Interstitial Hf at the perfect screw dislocation in silicon (space group #227) (Burgers vector 1/2⟨110⟩, line along ⟨110⟩, core structure: glide set, reconstructed with a double period, one defect per 15.4 Å of line) was studied in HSE06 on r²SCAN geometries (remark: not checked against measurements), where its most stable charge state at the dislocation core with the Fermi level at mid-gap equals 0.00 e, its thermodynamically stable defect charge state in bulk, midgap Fermi level equals 1 e, its core-site defect level (+1/0) above bulk E_v equals 0.43 eV, its (+3/+2) transition level above the bulk valence band maximum for the defect in bulk material equals 0.07 eV, its (+2/+1) transition level above the bulk valence band maximum for the defect in bulk material equals 0.25 eV and its (+1/0) transition level above the bulk valence band maximum for the defect in bulk material equals 0.95 eV.